| formula | symmetry | case | functional | remark | isotropic ²⁹Si hyperfine coupling a [MHz] | axial ²⁹Si hyperfine coupling b (A∥ = a + 2b) [MHz] |
|---|---|---|---|---|---|---|
| diamond cubic elemental silicon | #227 | Cr(i)–Zn(Si) pair, charge 0, spin 2, about Cs symmetry, nucleus: Si with 4 Si at 2.33 to 2.42 Å and 1 Cr at 2.54 Å, 2.54 Å from the atom with the most spin, mean of 2 alike | DD-PBE0 on HSE06 geometries | the isotropic part lacks core polarization | 7.06 | 1.07 |
| 4H-carborundum | #186 | Ir(i) defect, 4H polytype, charge +2, spin 1/2, about Cs symmetry, nucleus: Si with 4 C at 1.86 to 1.88 Å, 4.03 Å from the atom with the most spin | DD-PBE0 on HSE06 geometries | this charge is never the stable one; sensitive to the k-mesh; the isotropic part lacks core polarization | -70.6 | -7.84 |